DFT results

Cs3P2BrCl8 (space group C2/m) by PBEsol+D3(BJ) (remark: doubtful: it includes the strain energy of another functional's geometry) => energy of mixing from Cs3P2Cl9 and Cs3P2Br9 in the P-3m1 structure 2.602 meV/atom